Task: estimate the PBEsol + transition-state theory with r2SCAN vibrations result for Rh2Si (space group No. 62) (Rh excess of 0.2 at.%) (remark: the same calculation in r2SCAN missed its lab check on diffusion in compounds; a lower path may exist).
Answer: -d ln D/d(1/kBT) at 300 °C, D being the net-transport (not tracer) diffusivity of Rh along a 3.72 eV, log10 D_Rh (cm²/s) at 100 °C, ∥ a, net transport, not tracer -49.4, log10 D_Rh (cm²/s) at 300 °C, ∥ a, net transport, not tracer -32.6 and log10 D_Rh (cm²/s) at 400 °C, ∥ a, net transport, not tracer -27.7